Computed values

| compound | symmetry | system | theory | remark | result |
|---|---|---|---|---|---|
| tetragonal Cs2GeCl4Br2 | I4/mmm, no. 139 | - | PBEsol | - | volume 31.0 Å³ per atom |
| Sr2CdPbTe4 | P2/m | - | r2SCAN | - | static dielectric constant ε0 32.6 |
| tetragonal ordered MgS0.8Te0.2 | I-4, no. 82 | - | B3LYP | - | calculated band gap 4.29 eV |
| monoclinic Nb3WS8 | C2/m, no. 12 | - | rVV10 | without LO-TO splitting | top zone-centre optical mode 381 1/cm |
| Ti6Si2P | P-62m | - | HSE06 | - | DOS near EF (about ±0.2 eV) 0.280 states/eV per atom |
| Sr2CuO4 | I4/mmm | - | SevenNet-0 (machine-learned potential) | - | formation energy -1.83 eV per atom |
| triclinic AgZnVSO3 | P1, no. 1 | - | r2SCAN | - | relative permittivity εr (electronic contribution, averaged over directions) 4.711; directionally averaged long-wavelength refractive index 2.171 |
| monoclinic ZrMo2O8 | C2/c, no. 15 | +2% [100] uniaxial strain | r2SCAN | without LO-TO splitting | top zone-centre optical mode 1021 1/cm |